Calculated properties

EuPt2Si2 in #69, neutral europium-on-platinum antisite, 30-atom cell, chemical potentials of the pure elements / PET-OMat-S (machine-learned potential) / ΔE_f: 2.61 eV
VRuCoSi3 in #160, neutral ruthenium-site vacancy, 24-atom cell, chemical potentials of the pure elements / MACE-MPA-0 (machine-learned potential) / ΔE_f: 1.68 eV